Calculated properties

Formula & Space group & Case & Functional & Remark & Energy of substitution [eV] \\
\hline
Sc4GeTe4 & C2/m & Bi substituting for Te (4-fold site), 1 in 24 & SG4 & doubtful: it includes the strain energy of another functional's geometry & 1.83 \\
CuSbSe & P2$_{1}$3, No. 198 & As$_{Sb}$ center, 1-in-8 replacement & r2SCAN & - & 0.10 \\
ordered Si$_{0.5}$Ge$_{0.25}$Sn$_{0.25}$ & Fmm2, No. 42 & In$_{Si}$ center, 1-in-16 replacement & HSE06 & doubtful: it includes the strain energy of another functional's geometry & 0.64 \\
silver indium selenide AgInSe$_{2}$ & R-3m, No. 166 & Ta$_{Ag}$ center, 1-in-13 replacement & MACE-MPA-0 (machine-learned potential) & - & -0.81 \\
chromium silicide Cr$_{3}$Si & Pm-3n, No. 223 & Y$_{Cr}$ center, 1-in-24 replacement & PBEsol & - & 3.64 \\
hafnium tin sulfide Hf$_{3}$SnS$_{8}$ & P2/m, No. 10 & substitutional vanadium impurity at the Hf site (site 1 of 2), 1-in-6 replacement & rVV10 & - & 2.60 \\
6R-TaSe$_{2}$ & - & Te$_{Se}$ center (site 1 of 4), 1-in-16 replacement & rVV10 & doubtful: the cells may differ in a second way, such as a distortion that only some of them made, so their differences needn't come from the stated change & 0.73 \\
Mg-Y-Sn compound Mg$_{14}$YSn & Amm2, No. 38 & Cd$_{Mg}$ center (site 4 of 7), 1-in-42 replacement & PBEsol & - & -0.34 \\
Zn$_{5}$CdS$_{3}$Se$_{3}$ & Cm, No. 8 & Li$_{Zn}$ center (site 3 of 5), 1-in-15 replacement & PBEsol+D3(BJ) & doubtful: it includes the strain energy of another functional's geometry & -0.05 \\
SrCaPb2Te4 & P2/m & Al substituting for Pb (site 1 of 2), 1 in 8 & PBEsol & doubtful & 1.25 \\
cobalt aluminum silicide Co$_{2}$AlSi$_{2}$ & P-3m1, No. 164 & Mn$_{Al}$ center, 1-in-6 replacement & HSE06 & doubtful: it includes the strain energy of another functional's geometry & 1.15 \\
ordered ZnS$_{0.75}$Se$_{0.25}$ & Cm, No. 8 & Br$_{S}$ center (site 1 of 6), 1-in-12 replacement & r2SCAN+D3(BJ) & doubtful: it includes the strain energy of another functional's geometry & 2.37 \\
Y-Pt-Ag compound Y$_{2}$PtAg & P4/mmm, No. 123 & Fe$_{Pt}$ center, 1-in-8 replacement & PBEsol & - & 2.79 \\
Sn3Ge2Si2 & P1 & Al substituting for Si (next to 3 Ge and 1 Si), 1 in 8 & LDA & - & -0.11 \\
Au-Cu-Sn compound Au$_{5}$Cu$_{3}$Sn$_{8}$ & P3m1, No. 156 & Pb$_{Sn}$ center (site 6 of 8), 1-in-24 replacement & r2SCAN+SOC & doubtful: it includes the strain energy of another functional's geometry & 0.27 \\
MgCu2SnSe4 & I-4 & Ga substituting for Sn, 1 in 4 & PBEsol & - & -0.41 \\
1T-VS$_{2}$ & - & Ta$_{V}$ center, 1-in-9 replacement & r2SCAN+D3(BJ) & - & -0.79 \\
thortveitite-type Sc2Ge2O7 & C2/m & Ag substituting for Ge, 1 in 6 & WC & doubtful: it includes the strain energy of another functional's geometry & 6.87 \\
Sr-Au-Al compound Sr$_{3}$Au$_{4}$Al$_{2}$ & C2/m, No. 12 & Pt$_{Au}$ center (3-fold site), 1-in-12 replacement & optB88-vdW & doubtful: it includes the strain energy of another functional's geometry & -0.63 \\
Ca-Pt-Au compound Ca$_{2}$PtAu & P4/mmm, No. 123 & Pd$_{Au}$ center, 1-in-8 replacement & PET-MAD-S 1.6 (machine-learned potential) & - & 0.27 \\
alpha-AuTi & - & Mo$_{Ti}$ center, 1-in-16 replacement & PBEsol & - & 1.29 \\
Mg2AgF5 & Cmcm & O substituting for F (site 3 of 3), 1 in 30 & PBEsol & - & 2.76 \\
magnesium scandium chromium sulfide MgScCrS$_{4}$ & Imma, No. 74 & Ti$_{Sc}$ center, 1-in-4 replacement & r2SCAN+rVV10 & - & 1.61 \\
yttrium ruthenium phosphide YRuP & P-62m, No. 189 & Ni$_{Ru}$ center, 1-in-9 replacement & MACE-MPA-0 (machine-learned potential) & - & 0.24 \\